DFT results

| Crystal | Symmetry | System | Theory | Remark | Result |
|---|---|---|---|---|---|
| 2-atom Ir cluster on the Co(0001) surface | - | unreacted with the surface | r2SCAN+rVV10 | this method missed its lab check | energy of the heaped or upright form less the flat-lying form 3.04 eV |
| gaseous trimethyl(trimethylphosphine)gold (AuMe3(PMe3)) | - | C atom (bonded to 3 H and Au; one of 3 alike), isolated molecule | PBEsol ΔSCF on r2SCAN+rVV10 geometries | its lab check passed, but lacked some of these elements | core-level C 1s binding energy (from the vacuum level, calibrated to one measured line) 288.77 eV; core-level C 1s binding-energy shift (relative to C bonded to 4 H in gaseous CH4) -2.07 eV |
| Cd interstitial in hydrogenated amorphous silicon nitride (a-SiN:H, 20 at.% H) | - | mean over cells' lowest sites | PBEsol on r2SCAN geometries | not checked against measurements; the glass is a bond-switching model | transition level above valence band (+2/0) 1.27 eV |
| a-InGaZnO (In:Ga:Zn = 1:4:1) | - | Ga atom (neighbours O at 1.83, 1.85, 1.88 and 1.89 Å; nearest metal Ga at 3.02 Å; 4.37 Å from the defect) at an O vacancy holding one H (charge 0; as H on metal; the missing O was bonded to 2 Ga and 1 Zn; nearest metals Ga at 1.8 Å, Ga at 2.0 Å, Zn at 2.1 Å, Ga at 2.9 Å and Ga at 3.6 Å) | HSE06 on r2SCAN geometries | not checked against measurements; a learned potential made the glass; it may ionize in a larger cell; this method's Ga and In couplings were 30 to 70% too small in two measured radicals; the isotropic part lacks core polarization; this form is never the stable one in HSE06 | isotropic ⁶⁹Ga hyperfine coupling 207 MHz; principal ⁶⁹Ga hyperfine value (smallest in size) 202 MHz; principal ⁶⁹Ga hyperfine value (middle in size) 203 MHz; principal ⁶⁹Ga hyperfine value (largest in size) 216 MHz |
| Cu | Fm-3m, No. 225 | pair of substitutional Ru and S atoms on the Cu sublattice, 108-site supercell, 3.80 Å apart, on lattice sites 3.57 Å apart, sharing 4 host neighbours | RPBE on rescaled r2SCAN geometries | the same calculation in r2SCAN missed its lab check on indium's pairs in Cu and Ag | binding energy (positive if they attract) -0.055 eV |
| clean Ge-terminated Si(001)-(2×1) | - | reaction SiH3CH3(g) → SiH2CH3* + H* (dissociative adsorption) at the two atoms of one dimer (bare Ge and bare Ge), 2.36 nm² cell | rev-vdW-DF2//r2SCAN+rVV10 | not checked against measurements | adsorption energy before reaction (negative if bound) -0.45 eV; reaction energy (from the separated reactants to the product) -1.36 eV |
| gaseous InH(OEt) | - | name: ethoxohydridoindium | ωB97M-V//ωB97X-D3(BJ) | - | In 5p share of the extra electron's orbital in the relaxed anion 42 %; In 5s share of the extra electron's orbital in the relaxed anion 30 %; H 1s share of the extra electron's orbital in the relaxed anion 21 %; root-mean-square radius of the extra electron's orbital in the relaxed anion 2.1 Å |
| OH-covered wurtzite CoO(0001) (5.7 bridging OH/nm²) as a model for the native oxide on Co | - | reaction H2 → H* + H*, 1.40 nm² cell, gas at 10 Pa | transition-state theory on optB88-vdW//r2SCAN+rVV10 | r2SCAN+rVV10 missed its lab check on barriers; the product can fall back, so it assumes a further step that takes 1 s; this method nearly closes the oxide's gap; with estimated vibrations | log10 of the net rate per site in s⁻¹, ignoring competing reactions (150 °C) -9.0; log10 of the net rate per site in s⁻¹, ignoring competing reactions (250 °C) -9.2; log10 of the net rate per site in s⁻¹, ignoring competing reactions (350 °C) -9.4; log10 of the net rate per site in s⁻¹, ignoring competing reactions (450 °C) -9.5 |